First-principles data

PBEsol+DMFT at 600 K with U = 3.1 eV, paramagnetic gives Sr₂NbO₄ (space group I4/mmm, #139) (u: 3.1, double counting: following, bands: pbesol, kelvin: 600) an E_g (DMFT, paramagnetic) of 0.0 eV, a m*/m_band (DMFT) of 1.40, a DMFT electronic specific heat coefficient per formula unit of 13.7 mJ/(mol K²), a DMFT long-time local moment along one axis in the paramagnetic state, maximum over sites of 0.37 μB and a maximum root-mean-square z component of the instantaneous local moment in DMFT of 1.49 μB.
r²SCAN gives Mg₃GaN (space group Pm3̄m, #221) a modulus of rigidity of 59 GPa and a Young modulus of 143 GPa.